Calculated properties

Task: estimate the DFT (LDA) result for CoTa in Pm3̄m (-1% equibiaxial strain in (001)) (remark: not the ground state).
Answer: net spin moment 0.0 μB per atom

Q: What does rev-vdW-DF2 give for SnLa₂Br₂ in P3̄m1?
A: The V/N is 35 Å3/atom.

Q: What does DFT (LDA) give for Ti₆CSe₂ in C2/m (-2.4% equibiaxial strain in (001))?
A: The density of states within about 0.2 eV of the Fermi energy is 0.678 states/eV per atom.

Task: estimate the DFT (r2SCAN) result for Ti₃SrBa₂O₉ in Amm2 (-3% equibiaxial strain in (010)).
Answer: average electron effective mass 0.84 mₑ

Q: What does DFT (PBEsol) give for YCu2AlGa in I4mm (at 5 GPa)?
A: The a is 4.070 Å, the cell length c is 9.698 Å, the calculated density is 6.466 g cm⁻³, the mean nearest-neighbor separation is 2.516 Å, the shortest bond length from Y to its first coordination sphere is 3.114 Å and the maximum first-shell Y–neighbour separation r_max is 3.179 Å.

Task: estimate the DFT (PBEsol) result for Ni3Al3Si in R-3m.
Answer: V/N 13 Å3/atom

Task: estimate the DFT (PBEsol) result for Zn₇Cd in Fm3̄m (remark: without LO-TO splitting).
Answer: highest phonon wavenumber at q = 0 (without LO–TO splitting) 196 cm-1

Task: estimate the mBEEF result for Al5N2P2Sb in R3m (remark: doubtful).
Answer: density of states within about 0.2 eV of the Fermi energy 0.209 states/eV per atom

Q: What does DFT (PBEsol) give for TlNa₂SbO₄ in I4̄2m?
A: The min. optical phonon freq. at Γ (imag. as negative) is 14.20 cm-1, the mean clamped-ion dielectric constant is 4.120, the zero-frequency electronic refractive index (directional average) is 2.030 and the extraordinary minus ordinary refractive index is -0.028.

Task: estimate the r2SCAN+D4 result for Mg2ZnAl in Amm2.
Answer: density of states within about 0.2 eV of the Fermi energy 0.352 states/eV per atom and mean carrier speed at the Fermi energy 9.580 10⁵ m/s

Q: What does DFT (r2SCAN) give for Ru₆Nb₂Ta₃Ni in P4mm?
A: The calculated density is 12.66 g cm⁻³, the mean nearest-neighbor separation is 2.660 Å, the a is 3.132 Å, the cell length c is 18.64 Å and the mean bond length between the Ni site and its 8 nearest neighbours is 2.579 Å.

Task: estimate the DFT (r2SCAN) result for Sn₂LaNaO₆ in P4/mmm (remark: doubtful).
Answer: m_h* (harmonic average over directions) 1.944 mₑ

Q: What does r2SCAN+D3(BJ) give for C₁₅H₇Cl₂N₄O₂ in P2₁/c (external pressure of 0.5 GPa)?
A: The m_h* (harmonic average over directions) is 1.046 mₑ.

Task: estimate the DFT (r2SCAN) result for Mo₂Ta in P6₃/mmc (remark: doubtful).
Answer: calculated density 12.16 g cm⁻³

Q: What does DFT (PBEsol) give for InGaTe2 in I4cm?
A: The relative total energy (I222 phase taken as zero) is -46.63 meV per atom.

Task: estimate the DFT (LDA) result for Ga₂CaAsPO₇ in R3.
Answer: calculated direct gap E_g,dir 3.382 eV

Q: What does PBEsol+D3(BJ) give for C₈O₄Se₂ in Pca2₁?
A: The average electron effective mass is 2.90 mₑ.

Q: What does DFT (PBEsol) give for Al₂B₂P₃N in P3m1?
A: The V/N is 13 Å3/atom.

Task: estimate the TM result for MnEu₂H₆ in P3̄m1.
Answer: net spin moment 1.6 μB per atom

Task: estimate the HSE06+D3 result for C4H12F4O2Se2Sn2 in P-1 (-2.4% uniaxial strain along [100]) (remark: doubtful: the cell may not be fully relaxed).
Answer: average electron effective mass 1.44 mₑ

Task: estimate the DFT (PBEsol) result for ZnHgMg₂S₄ in R3m.
Answer: min. optical phonon freq. at Γ (imag. as negative) 28.84 cm-1

Q: What does DFT (LDA) give for ZnHg3P8 in C2/m (+1.5% biaxial strain in the (100) plane, other dimensions held) (remark: doubtful: a control may not isolate what it is meant to, or may not be quite as described)?
A: The density of states within about 0.4 eV of the Fermi energy is 0.189 states/eV per atom.

Task: estimate the DFT (PBEsol) result for Zr₂SiGeO₈ in Pmma.
Answer: m_h* (harmonic average over directions) 1.796 mₑ

Task: estimate the DFT (r2SCAN) result for CuAu₂Y₃Mg₃ in P6̄2m (-1.2% equibiaxial strain in (112̄0)).
Answer: a 7.542 Å, cell length c 3.958 Å, calculated density 6.705 g cm⁻³, mean nearest-neighbor separation 2.848 Å, shortest bond length from Cu to its first coordination sphere 2.678 Å and maximum first-shell Cu–neighbour separation r_max 2.699 Å

Task: estimate the DFT (r2SCAN) result for SnZnCl₆ in R3̄ (+3% biaxial strain in (0001), no Poisson relaxation).
Answer: energy relative to the unstrained structure 6.204 meV per atom and avg. in-plane stress (+ = tension) 1.562 GPa

Task: estimate the BEEF-vdW result for FeGe₂ in I4/mcm (+3% strain applied along the [100] axis).
Answer: spin polarisation near the Fermi level -2.42 % and maximum local spin moment 1.502 μ_B
In the lab, unstrained FeGe2 (I4/mcm) shows an ordered moment of 1 μB (for Fe, 4.2 K, approximate).

Task: estimate the r2SCAN+rVV10 result for NiAs-type MgS in P6₃/mmc (remark: doubtful: it includes the strain energy of another functional's geometry).
Answer: formation energy from the elements -1.7 eV per atom
Experiment gives MgS (rock-salt, Fm-3m) a formation enthalpy of -351 kJ/mol (298 K).

Q: What does PBEsol+SOC give for PdMn₂Cr in Fm3̄m (remark: doubtful: the cells may be in different spin or electronic states, so their differences needn't come from the stated change)?
A: The density of states within about 0.2 eV of the Fermi energy is 2.654 states/eV per atom, the maximum local spin moment is 3.469 μ_B and the highest atom-resolved orbital moment m_L in absolute value is 0.031 μ_B.

Q: What does DFT (r2SCAN) give for Al5N3PAs in Imm2?
A: The calculated density is 3.344 g cm⁻³, the mean nearest-neighbor separation is 2.065 Å, the a is 3.471 Å, the unit-cell edge length b is 3.472 Å, the cell length c is 23.31 Å and the average distance from the Al site to the atoms in its nearest-neighbour shell is 2.078 Å.

Q: What does MACE-MPA-0 (machine-learned potential) give for RhNa₃O₄ in I4/mmm?
A: The Voigt–Reuss–Hill shear modulus is 20.14 GPa, the E_Hill is 53.91 GPa, the elastic tensor component C11 is 147.0 GPa, the elastic tensor component C12 is 62.66 GPa, the elastic tensor component C13 is 17.30 GPa and the elastic tensor component C33 is 67.58 GPa.

Task: estimate the DFT (r2SCAN) result for Ag₅FBr₄ in I4/mmm (remark: doubtful).
Answer: m_h* (harmonic average over directions) 2.367 mₑ

Q: What does MS-B86bl give for Li₈Si in I4/mmm (remark: doubtful: the k-mesh, or the interpolation on it, may be too coarse)?
A: The density of states within about 0.2 eV of the Fermi energy is 0.300 states/eV per atom.